We ran MACE-MPA-0 (machine-learned potential) on cubic CuRh<sub>2</sub>Te<sub>4</sub> (Fd-3m) and found that its volume is 24 Å³ per atom.
We ran SevenNet-0 (machine-learned potential) on Fe2PtNiN (P4/mmm, tetragonal) (external pressure of 10 GPa) and found that its bulk modulus is 185 GPa.
When cubic Sn<sub>3</sub>InN (Pm-3m) is calculated with PBEsol, the reflectance at 589 nm is 79.66 %, the refractive index at 589 nm is 2.308, the extinction coefficient at 589 nm is 5.869, the refractive index at 193 nm is 0.563 and the extinction coefficient at 193 nm is 2.064.
We ran PBEsol on orthorhombic FeCo<sub>3</sub>B<sub>4</sub> (Pmm2) and found that its volume is 8 Å³ per atom.
When rhombohedral Na<sub>3</sub>InCl<sub>6</sub> (R3) (pressure: 1 GPa) is calculated with LDA, the volume is 23 Å³ per atom.
When Ag5Al2 (I4/mmm) (at 7.5 GPa) is calculated with HSE06, the density of states within about 0.2 eV of the Fermi level is 0.199 states/eV per atom.
We ran HSE06 on monoclinic Ge<sub>6</sub>Si<sub>5</sub>C<sub>3</sub> (Cm) (pressure: 8 GPa) (remark: doubtful) and found that its theoretical smallest direct gap is 0.222 eV.
We ran HSE06 on monoclinic CuP<sub>2</sub>CrSe<sub>6</sub> (C2) and found that its magnetic moment is 0.3 μB per atom.
We ran PBEsol on tetragonal SmAsSe (P4/nmm) (-3.6% (001) biaxial strain) and found that its density of states within about 0.2 eV of the Fermi level is 2.828 states/eV per atom, its spin polarisation near the Fermi level is 89.30 %, its largest spin moment on one atom is 5.179 μB, its energy relative to the unstrained cell is 30.58 meV/atom and its mean in-plane stress, positive in tension is -6.141 GPa.
When rhombohedral BaScB<sub>2</sub>O<sub>6</sub> (R-3) (uniaxially strained by -2% along [1-100]) is calculated with SevenNet-0 (machine-learned potential), the energy relative to the unstrained cell is 1.530 meV/atom and the uniaxial stress, positive in tension is -1.741 GPa.
We ran rev-vdW-DF2 on trigonal Ca<sub>2</sub>PbCl<sub>6</sub> (P-31m) (P-31m-ordered, unlike-pair fraction 33%) and found that its energy relative to the P-31m order with 67% unlike pairs is 3.606 meV/atom.
When CdHgZn4S6 (P3m1) is calculated with r2SCAN, the density is 4.924 g/cm³, the mean distance to the nearest neighbour is 2.377 Å, the lattice constant a is 3.911 Å, the lattice constant c is 19.52 Å and the mean distance from the S site to its 4 nearest neighbours is 2.414 Å.
When rhombohedral CuVF<sub>6</sub> (R-3) is calculated with RPA@r²SCAN, the formation energy is -2.3 eV per atom.
We ran AM05 on rhombohedral Ta<sub>2</sub>W<sub>3</sub>Mo<sub>2</sub> (R-3m) (remark: doubtful: it includes the strain energy of another functional's geometry) and found that its formation energy is -0.1 eV per atom.
We ran HSE06 on monoclinic V<sub>3</sub>GaO<sub>8</sub> (Cm) (spins antiparallel between neighbouring (010) planes) and found that its magnetic moment is 0.0 μB per atom.
When tetragonal CuMoO<sub>4</sub> (P4/nbm) is calculated with PBEsol, the reflectance at 589 nm is 28.39 %, the refractive index at 589 nm is 3.149, the extinction coefficient at 589 nm is 0.614 and the refractive index at 193 nm is 2.016.